Calculated properties

- amorphous HfO2 surface with an OH density of 6.7 nm⁻², reaction O-H* + Hf(MeCp)2Me(OMe) → O-Hf(MeCp)2Me* + MeOH (Hf(MeCp)2Me(OMe) = methoxo(methyl)bis(methylcyclopentadienyl)hafnium) at a full inhibitor layer of ethanol (bound by EtOH + OH* → C2H5O* + H2O; 5.9 per nm²), supercell area of 1.19 nm²: ωB97M-V//r²SCAN+rVV10 (remark: not checked against measurements; a surface atom is drawn up, over an unknown barrier; one patch of a glass that a learned potential made) ΔE_rxn (separated reactants → adsorbed products) 1.22 eV
- bare W(110), reaction SiH2(NEt2)2 → SiH2(NEt2)* + NEt2* (SiH2(NEt2)2 = bis(diethylamino)silane) at a full inhibitor layer of aniline (bound by aniline → C6H6N* + ½ H2; 2.7 per nm²), 1.48 nm² cell, gas at 10 Pa: transition-state theory on r²SCAN+rVV10 (remark: not checked against measurements; the inhibitors move aside, over an unknown barrier; the product can fall back, so it assumes a further step that takes 1 s; with estimated vibrations) log10 of the net rate per site in s⁻¹ at 150 °C, ignoring competing reactions -26.5, log10 of the net rate per site in s⁻¹ at 250 °C, ignoring competing reactions -24.7, log10 of the net rate per site in s⁻¹ at 350 °C, ignoring competing reactions -23.4